Computed values

## orthorhombic ScNiSi$_{3}$ (#65)
r2SCAN meta-GGA results
calculated electronic band gap: 0.00 eV

## anti-Ruddlesden-Popper Ba$_{4}$Sb$_{2}$O (#139)
r2SCAN+rVV10 results
bulk modulus K: 40 GPa

## trigonal LiTlNbF$_{6}$ (#163)
r2SCAN meta-GGA results
shortest Nb–F bond length: 1.99 Å
shortest Li–F bond length: 2.02 Å
shortest Tl–F bond length: 2.80 Å

## orthorhombic BaSrCu$_{2}$O$_{4}$ (#38)
r2SCAN meta-GGA results
bulk modulus K: 93 GPa

## Y3PdGa5 (P-62m)
r2SCAN meta-GGA results
ΔH$_{f}$: -0.83 eV/atom

## rhombohedral Sr$_{7}$YbIr$_{2}$O$_{12}$ (#155)
r2SCAN meta-GGA results
m(Yb): 0.74 μ_B
m(Ir): 0.29 μ_B

## triclinic C$_{28}$H$_{36}$S$_{2}$ (#2)
r2SCAN+rVV10 shifted to the HSE06 gap results
refractive index at 589 nm for light polarized at 40° to b: 1.61
index of refraction at 589 nm for light polarized 16° from the c-axis: 1.93
refractive index at 589 nm in a direction 46° from the a axis: 2.13

## Pb2VO(SeO3)3 (P21/c)
r2SCAN+U results
average net Bader charge per Pb atom: 1.51 e
average net Bader charge per V atom: 2.17 e
average net Bader charge per Se atom: 2.07 e
average net Bader charge per O atom: -1.14 e

## Rb2U2SnTe6 (C2/m), 119Sn Mössbauer spectrum
r2SCAN+rVV10 results
isomeric shift of Sn referred to CaSnO$_{3}$ or SnO$_{2}$: 3.68 mm/s
electric quadrupole splitting at the tin nucleus: 0.27 mm/s
principal EFG component V$_{zz}$ at the Sn site: -3.21 ×10²¹ V/m²
EFG asymmetry parameter η at the Sn site: 0.14

## Nb2MnAl3 (P63/mmc)
r2SCAN meta-GGA results
bulk modulus K: 147 GPa

## NaYbNiWO6 (P21)
r2SCAN+U results
W 5d orbital occupancy per atom: 3.0
W 5d-band center vs. VBM (occupied states): -4.56 eV
O 2p orbital occupancy per atom: 5.0
O 2p-band center vs. VBM (occupied states): -2.64 eV

## orthorhombic Na$_{3}$VOS$_{3}$ (#36)
r2SCAN shifted to the HSE06 gap results
static refractive index n(0): 2.12
high-frequency dielectric constant: 4.51
n(589 nm): 2.30
long-wavelength birefringence: 0.274
refractive-index anisotropy at 589 nm: 0.409
Abbe's number: 6.6